Simulation summary

formula & symmetry & case & method & remark & result \\
\hline
Y2In2S & R-3m & -1% biaxial strain in the (0001) plane & r2SCAN & - & minimum optical phonon frequency ω_min at the Γ point (imaginary modes negative) 48.90 1/cm \\
Ag2CdGeS4 & I-42m & cell parameters taken from Ag2CdSnS4 & LDA & - & minimum optical phonon frequency ω_min at the Γ point (imaginary modes negative) 45.76 1/cm \\
Hf2W3 & R-3m & - & HSE06 & - & minimum optical phonon frequency ω_min at the Γ point (imaginary modes negative) 120.1 1/cm \\
In2Al2AsSb3 & P3m1 & - & PET-OMAD-S (machine-learned potential) & - & minimum optical phonon frequency ω_min at the Γ point (imaginary modes negative) 30.72 1/cm; orientation-averaged phonon thermal conductivity at 300 K 8.539 W m⁻¹ K⁻¹; lattice contribution to the thermal conductivity normal to the c axis at 300 K 9.649 W m⁻¹ K⁻¹; c-axis κ_lat at 300 K 6.321 W m⁻¹ K⁻¹; mean κ_lat of the monoisotopic crystal at T = 300 K 8.591 W m⁻¹ K⁻¹ \\
TiCuB & Cmcm & -2.25% biaxial strain in the (001) plane, other dimensions held & PBEsol & - & minimum optical phonon frequency ω_min at the Γ point (imaginary modes negative) 199.2 1/cm \\
MgCdS2 & P4/mmm & - & r2SCAN & - & minimum optical phonon frequency ω_min at the Γ point (imaginary modes negative) 86.28 1/cm \\
L12 FePt3 & Pm-3m & -0.8% biaxial strain in the (001) plane & r2SCAN & not the ground state & minimum optical phonon frequency ω_min at the Γ point (imaginary modes negative) 102.7 1/cm \\
SrCaO2 & I41/amd & - & PBEsol & - & minimum optical phonon frequency ω_min at the Γ point (imaginary modes negative) 141.2 1/cm; orientation-averaged phonon thermal conductivity at 300 K 6.357 W m⁻¹ K⁻¹; lattice contribution to the thermal conductivity normal to the c axis at 300 K 6.331 W m⁻¹ K⁻¹; c-axis κ_lat at 300 K 6.410 W m⁻¹ K⁻¹; mean κ_lat of the monoisotopic crystal at T = 300 K 6.373 W m⁻¹ K⁻¹; mean high-frequency relative permittivity 3.877 \\